Simulation summary

Crystal; Space group; Case; Method; Remark; Result
BaSe3; P-421m; I on Se's site, site 4e at 0.19 0.69 0.48, in the growth that favours it most; r²SCAN+rVV10 with HSE06 band edges; -; formation energy with the Fermi level at midgap 1.52 eV
wolframite-type indium orthovanadate(010) surface; -; terminated by 2 O, with V beneath, from the bulk band edges; hybrid DFT (HSE06); -; E_vac − E_VBM 8.17 eV
orthorhombic strontium magnesium tetrafluoride(110) surface; Cmc2_1, orthorhombic; F-terminated, with Sr beneath; DFT (r2SCAN); -; outward relaxation of surface F atoms relative to the slab center -0.06 Å
tetragonal NiCoCaSi2(101) surface; I-4m2, tetragonal; terminated by half a plane of Ca, with Co beneath; DFT (r2SCAN); -; work function Φ 2.83 eV
4H-carborundum; -; Al_{Si}; hybrid DFT (HSE06); -; "total magnetic moment in charge state 0 1 μ_B; total magnetic moment in charge state -1 0 μ_B"
monoclinic VTa3O8(001) surface; Cm, monoclinic; terminated by 2 O, with TaVO beneath and, on the other side, O-terminated, with O and TaO beneath; DFT (r2SCAN); -; "avg. surface energy γs 0.95 J/m²; mean tensile surface stress averaged over in-plane directions 4.0 N/m"
defect chalcopyrite ZnGa2Se4; I-4; (102) surface, ending in ZnGa2Se3 over Se and, on the other side, ending in Se over ZnGa2Se3; DFT (r2SCAN); -; "avg. surface energy γs 0.52 J/m²; occupied surface-state energy relative to the VBM 0.57 eV; mean tensile surface stress averaged over in-plane directions 0.1 N/m"
monoclinic TiLa2CaO6(010) surface; P2_1/c, monoclinic; O-terminated, with O and LaO beneath, from the bulk band edges; DFT (r2SCAN); -; conduction band minimum below the vacuum level 2.33 eV
sapphire (aluminium oxide); -; H_{i}–F_{O}; hybrid DFT (HSE06); -; "metastable (+/2+) thermodynamic transition level above the valence band edge 5.91 eV; metastable (+/2+) thermodynamic transition level below the conduction band edge 2.19 eV; metastable (0/+) thermodynamic transition level above the valence band edge 3.95 eV; metastable donor ionization energy (0/+) 4.16 eV; metastable (2−/−) thermodynamic transition level above the valence band edge 7.17 eV; metastable (2−/−) thermodynamic transition level below the conduction band edge 0.93 eV"
sulvanite-type copper niobium sulfide(100) surface; -; terminated by half a plane of Cu, with 2 S beneath; DFT (r2SCAN); -; surface energy per unit area 0.50 J/m²
hexagonal NiYP(10-14) surface; P6_3/mmc, hexagonal; NiP-terminated, with 2 Y beneath; DFT (r2SCAN); -; "outward relaxation of surface Ni atoms relative to the slab center -0.18 Å; outward relaxation of surface P atoms relative to the slab center -0.15 Å"
monoclinic sodium trifluorocuprate(010) surface; P2_1/c, monoclinic; F-terminated, with F and Na beneath, from the bulk band edges; hybrid DFT (HSE06); -; conduction band minimum below the vacuum level 3.85 eV
orthorhombic BaSi6N8; Imm2, orthorhombic; v_{Si}, site 4d at 0 0.37 0.48; r²SCAN with HSE06 band edges; -; emission linewidth at 300 K for electron capture by the -1 charge state 0.63 eV
tetragonal CuHfGe2; P4/nmm, tetragonal; -; DFT (r2SCAN); -; ΔEf -0.41 eV atom⁻¹
hexagonal Ru2Sm(0001) surface; P6_3/mmc, hexagonal; terminated by half a plane of Ru, with Sm beneath; DFT (r2SCAN); 4f moments left out; site-projected magnetic moment of the outermost Ru atoms 0.02 μ_B
orthorhombic In4AsP3(100) surface; Amm2, orthorhombic; In2P2-terminated, with In2AsP beneath, from the bulk band edges; hybrid DFT (HSE06); -; E_vac − E_VBM 5.45 eV